Calculated properties

S at the asymmetric 35.4° grain boundary (1 -4 1)/(-11 -4 5) (Σ27) in L12 Al3Sc, lowest arrangement found, 1.88 solute atoms per nm² | DFT-r2SCAN (remark: not checked against measurements; the solute changed the boundary's structure; a lower structure may exist) | mean segregation energy per solute atom (segregated state minus most stable site in bulk Al3Sc) -3.81 eV